First-principles data

In_Hf near the a-HfO₂/a-InGa₃Zn₂O₈ interface (0.4 Å into the amorphous HfO2 from interface 1, at a site bonded to 6 O) was studied in HSE06 (remark: one site in one model; a metastable level; this method missed its lab check), where its vertical level above valence band of amorphous InGa3Zn2O8 (charge 0 to -1) equals 2.70 eV, its relaxation energy after the vertical transition (charge 0 to -1) equals 1.38 eV and its mass-weighted displacement ΔQ between the charge states (0/-1) equals 3.9 amu^½ Å.